Computed values

optB88-vdW//rev-vdW-DF2 run on splitting of surface-bound SiHCl3 into adsorbed SiHCl2 and one chlorine adatom on the silicon-terminated (111) face of CoSi2 precovered with 5.4 cobalt atoms per square nanometer, lateral cell area: 1.12 nm² (remark: the same calculation in rev-vdW-DF2 missed its lab check on clean surfaces' barriers; the program warned about an electronic state; DFT didn't follow the whole path; it binds differently on the clean surface) finished: coverage-induced shift of the transition-state energy from its clean-surface value, both relative to the gas phase = -1.34 eV
RPBE//rev-vdW-DF2 run on bond scission in CC(O)O* to give CO2* and a carbon adatom on Ru(10-15) with a pre-existing oxygen adlayer of 14.8 atoms per nm², lateral cell area: 1.35 nm² (remark: the layer rearranges into a higher form than its reference, and a lower one may exist; the search may have missed a lower arrangement of the layer; it binds differently on the clean surface) finished: coverage-induced shift of the transition-state energy from its clean-surface value, both relative to the gas phase = 3.26 eV
optB88-vdW//rev-vdW-DF2 run on reaction SiH3N(CH3)2* → SiH2N(CH3)2* + H* on Si-terminated IrSi(011) (axes b < a < c) precovered with 3.8 PF3 per nm², lateral cell area: 1.57 nm² (remark: the same calculation in rev-vdW-DF2 missed its lab check on clean surfaces' barriers; the layer rearranges into a higher form than its reference, and a lower one may exist; the clean surface's value is doubtful) finished: coverage-induced shift of the transition-state energy from its clean-surface value, both relative to the gas phase = 0.94 eV
r²SCAN+rVV10//rev-vdW-DF2 run on splitting of surface-bound SiH3Cl into adsorbed SiH3 and one chlorine adatom on the silicon-terminated (10-12) face of TaSi2 precovered with 6.5 iodine atoms per square nanometer, lateral cell area: 1.53 nm² (remark: the same calculation in rev-vdW-DF2 missed its lab check on clean surfaces' barriers; the barrier may be far too high, as the path may not begin at the reactant's lowest pose; the surface itself rearranges; the search may have missed a lower arrangement of the layer; it binds differently on the clean surface) finished: coverage-induced shift of the transition-state energy from its clean-surface value, both relative to the gas phase = 2.33 eV
RPBE//rev-vdW-DF2 run on reaction SiH3Cl* → SiH2Cl* + H* on Si-terminated MnP-type RhSi(011) (axes b < a < c) precovered with 4.4 PF3 per nm², lateral cell area: 1.58 nm² (remark: it binds differently on the clean surface) finished: coverage-induced shift of the transition-state energy from its clean-surface value, both relative to the gas phase = 0.77 eV
r²SCAN+rVV10//rev-vdW-DF2 run on the reaction Al(CH3CH(CH2)CH3)3* → Al(CH3CH(CH2)CH3)2* + CH3CH(CH2)CH3* on Al-terminated RuAl(100) precovered with 1.9 (EtCp) per nm², 1.61 nm² cell (remark: the same calculation in rev-vdW-DF2 missed its lab check on clean surfaces' barriers; counts from the reactant's rearranged layer; the top may be too high, as its layer is in a higher form than the reactant's; the search may have missed a lower arrangement of the layer; the clean surface was searched harder than the layer; it binds differently on the clean surface) finished: coverage-induced shift of the transition-state energy from its clean-surface value, both relative to the gas phase = 0.95 eV
optB88-vdW//rev-vdW-DF2 run on decomposition of adsorbed MoCl5 to adsorbed MoCl4 and adsorbed Cl on silicon-terminated tetragonal MoSi2(112) with 6.5 preadsorbed chlorine atoms per square nanometer, lateral cell area: 1.24 nm² (remark: the same calculation in rev-vdW-DF2 missed its lab check on clean surfaces' barriers; the barrier may be far too high, as the path may not begin at the reactant's lowest pose; the saddle has no imaginary mode on a rigid slab; the surface itself rearranges; the layer rearranges into a higher form than its reference, and a lower one may exist; may include a further rebuilding of the surface; the saddle is mainly another motion than the bond's breaking; it binds differently on the clean surface; further bonds break past the saddle) finished: coverage-induced shift of the transition-state energy from its clean-surface value, both relative to the gas phase = 3.91 eV
RPBE//rev-vdW-DF2 run on formation of CH3CH(CH2)OH* and H* from CH3CH(CH3)OH* on the Mo(110) slab with Cp preadsorbed at a surface density of 2.3 nm⁻², lateral cell area: 1.75 nm² (remark: the clean surface's cell may differ in width) finished: coverage-induced shift of the transition-state energy from its clean-surface value, both relative to the gas phase = 0.57 eV
RPBE//rev-vdW-DF2 run on reaction SiH2Cl2* → SiH2Cl* + Cl* on Si-terminated PtSi(011) (axes b < a < c) precovered with 6.3 Cl per nm², lateral cell area: 1.58 nm² (remark: the barrier may be too high, as the path starts above the reactants' lowest state; the surface itself rearranges; the layer rearranges into a higher form than its reference, and a lower one may exist; it binds differently on the clean surface) finished: coverage-induced shift of the transition-state energy from its clean-surface value, both relative to the gas phase = 2.62 eV
r²SCAN+rVV10//rev-vdW-DF2 run on reaction Ir(EtCp)(cod)* → Ir(EtCp)* + cod* on Ir(211) precovered with 7.7 O per nm², 1.82 nm² cell, cod: 1,5-cyclooctadiene (remark: the same calculation in rev-vdW-DF2 missed its lab check on clean surfaces' barriers; the clean surface was searched harder than the layer; it binds differently on the clean surface) finished: coverage-induced shift of the transition-state energy from its clean-surface value, both relative to the gas phase = 2.82 eV
rev-vdW-DF2 run on reaction Ni(CH2CHCH2)(Cp)* → Ni(cyclo[CCHCHCHCH])(CH2CHCH2)* + H* on Si-terminated NiSi2(111) precovered with 15.6 Ni per nm², lateral cell area: 1.15 nm² (remark: this method missed its lab check on clean surfaces' barriers; it binds differently on the clean surface) finished: coverage-induced shift of the transition-state energy from its clean-surface value, both relative to the gas phase = -0.71 eV
r²SCAN+rVV10//rev-vdW-DF2 run on decomposition of Co(CO)4* to Co(CO)3* + CO* on N(CH3)2-covered Co/Si-terminated CoSi(100) at 2.6 N(CH3)2/nm², lateral cell area: 1.17 nm² (remark: the same calculation in rev-vdW-DF2 missed its lab check on clean surfaces' barriers; the barrier may be too high, as the path starts above the reactants' lowest state; the saddle is mainly another motion than the bond's breaking; the slab's lower magnetic state isn't used; the clean surface's value is doubtful) finished: coverage-induced shift of the transition-state energy from its clean-surface value, both relative to the gas phase = 0.56 eV